Computed values

formula, space group, system, method, remark, surface energy σ [J m⁻²]
orthorhombic Ag2CaGeS4, #23, "(100) face, 13.5 Å thick film", DFT (r2SCAN), -, 0.3
Co4Zn, I4/m, "(110) surface, 7.8 Å film", MACE-MPA-0 (machine-learned potential), -, 2.3
Ag8Cu, P-1, "(001) surface, 6.1 Å film", hybrid DFT (HSE06), doubtful: it includes the strain energy of another functional's geometry, 1.0
YPd2Sn2, P4/nmm, "(100) surface, 8.8 Å film", DFT (r2SCAN), -, 0.9
TiGeO4, P21/c, "(001) surface, 4.9 Å film", rigid-ion Morse (force field), -, 1.8
orthorhombic InBa, #63, "(001) face, 11.0 Å thick film", PET-MAD-S 1.6 (machine-learned potential), -, 0.5
Nb2W, I4/mmm, "(001) surface, 19.4 Å film", DFT (r2SCAN), -, 2.6
Nb5Bi, Cmmm, "(100) surface, 4.6 Å film", DFT (PBEsol), -, 1.8
Mg2TaN3, Cmc21, "(100) surface, 15.2 Å film", DFT (r2SCAN), -, 1.3
LaYNi4Sn2, P-6m2, "(11-20) surface, 8.7 Å film", PET-OMat-S (machine-learned potential), -, 1.2
tetragonal MnMoNbTa, #99, "(110) face, 11.0 Å thick film", HISS, doubtful: it includes the strain energy of another functional's geometry, 3.2
Ti3Rh2Pd, P4/mmm, "(110) surface, 4.1 Å film", MS1, doubtful: it includes the strain energy of another functional's geometry, 1.9
tetragonal PtFeTa4, #124, "(101) face, 3.9 Å thick film", PET-OMat-S (machine-learned potential), -, 2.4
monoclinic SnZrCa2S6, #14, "(010) face, 10.5 Å thick film", DFT (r2SCAN), doubtful: it includes the strain energy of another functional's geometry, 0.6
orthorhombic Ru5V7, #65, "(010) face, 18.9 Å thick film", DFT (PBEsol), -, 2.7
monoclinic Al4La3Ge2, #12, "(010) face, 6.5 Å thick film", rev-vdW-DF2, doubtful: it includes the strain energy of another functional's geometry, 1.2
tetragonal Al2Zr3, #136, "(100) face, 11.4 Å thick film", hybrid DFT (HSE06), doubtful: it includes the strain energy of another functional's geometry, 2.0
Mg2Y3Au3Zn, Amm2, "(010) surface, 13.0 Å film", PET-OMat-S (machine-learned potential), -, 1.1
hexagonal Zn4Sc3Si2, #189, "(10-10) face, 5.6 Å thick film", hybrid DFT (HSE06), doubtful: it includes the strain energy of another functional's geometry, 1.7
Sc6Zr2O, C2/m, "(100) surface, 5.8 Å film", hybrid DFT (HSE06), doubtful: it includes the strain energy of another functional's geometry, 1.4
monoclinic Ga2Pd6Sc, #12, "(010) face, 4.5 Å thick film", r2SCAN+SOC, doubtful: it includes the strain energy of another functional's geometry, 1.2
orthorhombic KCNSe, #57, "(010) face, 10.0 Å thick film", PET-OMAD-S (machine-learned potential), -, 0.2
orthorhombic Al2Au3, #62, "(100) face, 17.9 Å thick film", MS-B86bl, doubtful: it includes the strain energy of another functional's geometry, 1.3
GaAlBAs3, Imm2, "(100) surface, 11.3 Å film", HSE03, doubtful: it includes the strain energy of another functional's geometry, 0.7
hexagonal WN2, #181, "(11-20) face, 9.7 Å thick film", r2SCAN+D3(BJ), -, 2.8
Zr2PtGa2, P4/mbm, "(100) surface, 9.7 Å film", HISS, doubtful: it includes the strain energy of another functional's geometry, 2.2
cubic CaBa2SeO6, #225, "(110) face, 11.5 Å thick film", DFT (PBEsol), -, 1.2
tetragonal ZnAu2Y3, #123, "(110) face, 10.1 Å thick film", DFT (PBEsol), -, 1.1
monoclinic ordered InP0.5As0.5, #8, "(010) face, 6.3 Å thick film", HSE12, doubtful: it includes the strain energy of another functional's geometry, 0.7
MgCu2SiS2Se2, Fmm2, "(110) surface, 5.5 Å film", PET-OMat-S (machine-learned potential), -, 0.4
Sr2ZnWO6, I4/m, "(100) surface, 11.1 Å film", HSE12s, doubtful: it includes the strain energy of another functional's geometry, 1.1
tetragonal Sn3In, #139, "(100) face, 9.3 Å thick film", DFT (PBEsol), -, 0.4